{"formula": "a 6-atom Mn cluster on TiN(111), with a full layer of NH in the places of the next N", "case": "lowest heaped or upright form", "xc": "r²SCAN+rVV10", "remark": "an idealized termination", "shortest Mn-Mn bond length in the cluster [Å]": 2.49, "d_min to surface N [Å]": 2.07, "net Bader charge of the cluster [e]": 3.09, "sum of the Hirshfeld spin moments of the cluster atoms [μ_B]": 0.7, "cluster adhesion energy referenced to the unrelaxed gas-phase cluster in its supported shape (positive means bound) [eV]": 7.15}